DFT results

Q: What does DD-PBE0 on HSE06 geometries give for Al on Si's site next to interstitial Fe in diamond cubic Si [Fd-3m] (charge +1, spin 2, about Cs symmetry, nucleus: Si with 4 Si at 2.36 to 2.40 Å and 1 Fe at 2.90 Å, 2.9 Å from the atom with the most spin, mean of 2 alike)?
A: The atomic spin population (Voronoi partitioning) is 0.008 electrons.

Task: estimate the PBEsol on HSE06 geometries result for gold at the hafnium position (AuHf) in monoclinic hafnia (charge +2, spin 1/2, about C1 symmetry, nucleus: Hf with 7 O at 2.02 to 2.24 Å, 2.15 Å from the atom with the most spin).
Answer: atomic spin population (Voronoi partitioning) -0.008 electrons